{"compound": "BaRhAl9", "space_group": "P63/mmc", "method": "r2SCAN", "field gradient Vzz (Ba) [×10²¹ V/m²]": -2.06, "field gradient's asymmetry (Ba)": 0.00, "quadrupole coupling size (Ba) [MHz]": 11.7, "highest NQR line (Ba) [MHz]": 5.87, "field gradient Vzz (Rh) [×10²¹ V/m²]": -0.95, "field gradient's asymmetry (Rh)": 0.00}
{"compound": "C13H12CuN2O8", "space_group": "No. 2", "method": "r2SCAN+rVV10", "computed least direct gap [eV]": 1.82}
{"compound": "Sr2AuAl6Si4", "space_group": "R-3m", "method": "r2SCAN", "interband ε2 (0.5 eV)": 8.0, "interband ε2 (0.75 eV)": 11, "interband ε2 (1 eV)": 7.8, "interband ε2 (1.25 eV)": 9.0, "interband ε2 (1.5 eV)": 10, "interband ε2 (2 eV)": 11}
{"compound": "VPa2O6", "space_group": "No. 58", "method": "r2SCAN", "energy of formation [eV per atom]": -3.46}
{"compound": "K3Na3CdCl8", "space_group": "R-3m", "method": "r2SCAN+rVV10", "volume [Å³ per atom]": 26.8}
{"compound": "HgCsF5", "space_group": "No. 74", "method": "r2SCAN", "volume [Å³ per atom]": 20.7}
{"compound": "ThNa4Se4", "space_group": "No. 12", "method": "r2SCAN+rVV10", "electrons per atom (filled shells, Th 6d)": 2.3, "electrons per atom (filled shells, Th 5f)": 0.6, "band centre from the valence band top (filled shells, Th 5f) [eV]": -0.81, "electrons per atom (filled shells, Se 4p)": 5.0, "band centre from the valence band top (filled shells, Se 4p) [eV]": -1.19}
{"compound": "Sn2AuPdLa", "space_group": "No. 11", "method": "r2SCAN", "volume [Å³ per atom]": 23.4}